Simulation summary

ScGa in Cmcm, (010) surface / r²SCAN (remark: on (010), with the saddle 0.02 eV below the gas) / activation barrier E<sub>a</sub> for dissociative adsorption of NH<sub>3</sub>(g) calculated with the r2SCAN functional 0.00 eV
(100) orthorhombic Al<sub>4</sub>InSb<sub>5</sub> surface in Imm2 / r²SCAN (remark: on (100), with the saddle 0.09 eV below the gas) / activation barrier E<sub>a</sub> for dissociative adsorption of NH<sub>3</sub>(g) calculated with the r2SCAN functional 0.00 eV
C40 TiSi2 in P6222, (11-21) surface / r²SCAN (remark: on (11−21), with the saddle 0.16 eV below the gas) / activation barrier E<sub>a</sub> for dissociative adsorption of NH<sub>3</sub>(g) calculated with the r2SCAN functional 0.00 eV
(001) orthorhombic AuGe<sub>3</sub>La<sub>4</sub> surface in Pmm2 / r²SCAN (remark: on the first side of (001), with the saddle 0.10 eV below the gas) / activation barrier E<sub>a</sub> for dissociative adsorption of NH<sub>3</sub>(g) calculated with the r2SCAN functional 0.00 eV
ScO in Pmmn, (031) surface / r²SCAN (remark: on (031), with the saddle 0.53 eV below the gas) / activation barrier E<sub>a</sub> for dissociative adsorption of NH<sub>3</sub>(g) calculated with the r2SCAN functional 0.00 eV
(100) cubic GaNi<sub>2</sub>O<sub>4</sub> surface in Fd-3m / r²SCAN (remark: on the NiO2 side of (100), with the saddle 0.23 eV below the gas) / activation barrier E<sub>a</sub> for dissociative adsorption of NH<sub>3</sub>(g) calculated with the r2SCAN functional 0.00 eV